Simulation summary

Calculations on near-interface H interstitial in HfO₂/Ge(001) (0.2 Å into the Ge from interface 1, the upper (001) face of Ge against HfO2, bonded to 1 O at charge +1, bonded to 1 O at charge -1) with DFT-HSE06 (remark: one site in one model; one charge is only metastable; its rebonding leaves an atom further out short of a bond; the H stays a proton, with its electrons on the stack's own atoms; this method missed its lab check; includes rebonding) yield an unrelaxed charge transition level (0 → -1, initial-state geometry) with respect to the valence band top of Ge of 0.63 eV, a relaxation energy after the vertical transition from charge 0 to -1 of 1.55 eV, an unrelaxed charge transition level (-1 → 0, initial-state geometry) with respect to the valence band top of Ge of -0.20 eV and an offset ΔQ of the potential energy minima in the configuration coordinate diagram, 0/-1 of 15.3 amu^½ Å.
Calculations on near-interface H interstitial in SiO₂/Ge(001) (4.2 Å deep in the Ge from interface 2, bonds to 2 Ge at charge +1 vs. 1 Ge at charge -1) with DFT-HSE06 (remark: one site in one model; its depth differs with its charge; this method missed its lab check; includes rebonding) yield an unrelaxed charge transition level (+1 → 0, initial-state geometry) with respect to the valence band top of Ge of 0.64 eV, a relaxation energy after the vertical transition from charge +1 to 0 of 0.24 eV, an unrelaxed charge transition level (0 → +1, initial-state geometry) with respect to the valence band top of Ge of 0.27 eV, a relaxation energy after the vertical transition from charge 0 to +1 of 0.13 eV and an offset ΔQ of the potential energy minima in the configuration coordinate diagram, +1/0 of 9.0 amu^½ Å.
With DFT-HSE06, we obtain for a Ge dangling bond (backed by three Ge) near the interface of GeO2 on Ge(110) (0.7 Å into the Ge from interface 2) (remark: one site in one model; this method failed its lab check on Si and SiC) an unrelaxed charge transition level (0 → -1, initial-state geometry) with respect to the valence band top of Ge of 0.57 eV, a relaxation energy after the vertical transition from charge 0 to -1 of 0.42 eV, an unrelaxed charge transition level (-1 → 0, initial-state geometry) with respect to the valence band top of Ge of -0.18 eV, a relaxation energy after the vertical transition from charge -1 to 0 of 0.33 eV and an offset ΔQ of the potential energy minima in the configuration coordinate diagram, 0/-1 of 4.8 amu^½ Å.